1. Ba2LaRh4Sb3 in P-4m2: r²SCAN Bader volume averaged over Ba sites 25.6 Å^3, Bader volume averaged over La sites 21.4 Å^3, Bader volume averaged over Rh sites 23.1 Å^3, Bader volume averaged over Sb sites 25.5 Å^3
2. CrRh8Pt2 in C2/m: r²SCAN Bader volume averaged over Cr sites 9.4 Å^3, Bader volume averaged over Rh sites 14.0 Å^3, Bader volume averaged over Pt sites 15.8 Å^3
3. Cs3BiO3 in P213: r2SCAN+rVV10 Bader volume averaged over Cs sites 35.1 Å^3, Bader volume averaged over Bi sites 30.6 Å^3, Bader volume averaged over O sites 18.0 Å^3
4. BaMnGe2S6 in C2/c: r²SCAN Bader volume averaged over Ba sites 26.2 Å^3, Bader volume averaged over Mn sites 12.4 Å^3, Bader volume averaged over Ge sites 13.2 Å^3, Bader volume averaged over S sites 28.6 Å^3
5. La3Rh2Al4 in C2/m: r²SCAN Bader volume averaged over La sites 24.2 Å^3, Bader volume averaged over Rh sites 29.9 Å^3, Bader volume averaged over Al sites 18.4 Å^3
6. Sr2NiPt4Sn3 in P-4m2: r²SCAN Bader volume averaged over Sr sites 18.7 Å^3, Bader volume averaged over Ni sites 15.3 Å^3, Bader volume averaged over Pt sites 26.5 Å^3, Bader volume averaged over Sn sites 20.4 Å^3
7. C12H16Cl3N8Ru in C2/c, no. 15: r2SCAN+rVV10 Bader volume averaged over Ru sites 12.3 Å^3, Bader volume averaged over C sites 10.3 Å^3, Bader volume averaged over N sites 13.2 Å^3, Bader volume averaged over H sites 5.2 Å^3, Bader volume averaged over Cl sites 32.8 Å^3
8. CaMg6NiO8 in P4/mmm: r2SCAN+U Bader volume averaged over Ca sites 9.6 Å^3, Bader volume averaged over Mg sites 4.7 Å^3, Bader volume averaged over Ni sites 8.8 Å^3, Bader volume averaged over O sites 14.1 Å^3
9. In4Y2LaCa in R-3m, no. 166: r²SCAN Bader volume averaged over Ca sites 15.1 Å^3, Bader volume averaged over La sites 25.2 Å^3, Bader volume averaged over Y sites 19.5 Å^3, Bader volume averaged over In sites 36.5 Å^3
10. Y12ScIn3 in P4/mmm: r²SCAN Bader volume averaged over Y sites 25.2 Å^3, Bader volume averaged over Sc sites 31.4 Å^3, Bader volume averaged over In sites 44.5 Å^3
11. NiSb3 in Im-3, no. 204: r²SCAN Bader volume averaged over Ni sites 14.2 Å^3, Bader volume averaged over Sb sites 27.4 Å^3
12. PrLa2K3S6 in C2/m, no. 12: r2SCAN+rVV10 Bader volume averaged over K sites 21.3 Å^3, Bader volume averaged over La sites 21.4 Å^3, Bader volume averaged over Pr sites 20.2 Å^3, Bader volume averaged over S sites 35.7 Å^3
13. Ag3YS3 in R-3, no. 148: r²SCAN Bader volume averaged over Ag sites 19.8 Å^3, Bader volume averaged over Y sites 14.4 Å^3, Bader volume averaged over S sites 25.5 Å^3
14. MgCl2·2H2O in C2/m: r2SCAN+rVV10 Bader volume averaged over Mg sites 5.1 Å^3, Bader volume averaged over O sites 17.8 Å^3, Bader volume averaged over H sites 2.0 Å^3, Bader volume averaged over Cl sites 30.3 Å^3
15. Tl2OsCl6 in I4/mmm: r2SCAN+rVV10 Bader volume averaged over Tl sites 28.9 Å^3, Bader volume averaged over Os sites 13.4 Å^3, Bader volume averaged over Cl sites 26.0 Å^3
16. Sn4AuCr in P4/mcc, no. 124: r²SCAN Bader volume averaged over Cr sites 13.8 Å^3, Bader volume averaged over Au sites 23.7 Å^3, Bader volume averaged over Sn sites 24.5 Å^3